r2SCAN+U+rVV10 predicts that CsCuMnBr6 (cesium copper manganese bromide) in P1, #1 has a saturation magnetization of 0.13 T.

r2SCAN+U gives CrMgSF5 in P1, #1 a minimum Cr–F interatomic distance of 1.83 Å, a minimum Mg–F interatomic distance of 1.86 Å and a shortest S–S distance of 1.89 Å.

r2SCAN predicts that TiNb2AlB8 (titanium niobium aluminum boride) in P6/mmm, #191 has an average Bader volume of Ti of 8.2 Å³, an average Bader volume of Nb of 11.7 Å³, an average Bader volume of Al of 4.2 Å³ and an average Bader volume of B of 8.8 Å³.

r2SCAN predicts that Ba2Pd3AuIn4 in P-4m2 has a minimum Pd–In interatomic distance of 2.70 Å, a minimum Au–In interatomic distance of 2.76 Å and a minimum Ba–Pd interatomic distance of 3.51 Å.

r2SCAN gives NaPd4P2 in Cmmm an average Bader volume of Na of 8.1 Å³, an average Bader volume of Pd of 17.5 Å³ and an average Bader volume of P of 16.0 Å³.

r2SCAN+U gives Cr2ZrTaO8 in Cmmm a R at λ = 450 nm of 18 %, a R at λ = 550 nm of 15 %, a R at λ = 633 nm of 13 % and a R at λ = 650 nm of 13 %.

HSE06 predicts that Pb5Te4Se in I4/mmm has a theoretical smallest direct band-gap energy Eg,dir of 0.86 eV, a theoretical band gap with SOC of 0.11 eV and a theoretical minimum direct band gap with spin-orbit coupling of 0.11 eV.

r2SCAN shifted to the HSE06 gap predicts that Tb4Si3S12 in P2_1/c, #14 has a long-wavelength refractive index of 2.33, an ion-clamped dielectric constant of 5.41, a refractive index at a wavelength of 589 nm of 2.43, a birefringence in the long-wavelength limit of 0.027, a 589 nm birefringence of 0.035 and an Abbe value of 18.

r2SCAN predicts that intermetallic Nb3VMo in C2/m, #12 has an avg. Bader charge (Nb) of 0.18 e, an avg. Bader charge (V) of 0.27 e and an avg. Bader charge (Mo) of -0.80 e.

r2SCAN gives intermetallic YZrIr in Pnma, #62 a R at λ = 450 nm of 43 %, a R at λ = 550 nm of 43 %, a R at λ = 633 nm of 47 % and a R at λ = 650 nm of 47 %.

r2SCAN predicts that intermetallic Hf2PdPt3 in P4mm, #99 has an electric field gradient (EFG) Vzz at palladium nuclei of -9.11 ×10²¹ V/m², an EFG asymmetry parameter η at the Pd site of 0.00, a magnitude of the Pd quadrupole coupling constant of 145 MHz and a highest zero-field quadrupole resonance frequency of the Pd nuclei of 43.6 MHz.

r2SCAN predicts that intermetallic Ca3Pd2Ag in Cmmm, #65 has a Re(ε) at 633 nm of -13 and an imaginary dielectric function ε2(633 nm) of 6.6.